Simulation summary

α-Al2O3, point defect Na_Al, C3 geometry, q = -2; r2SCAN; mean separation of the defect's sodium atom from 3 neighbouring oxygen atoms 2.028 Å; total spin moment m_spin 0 μ_B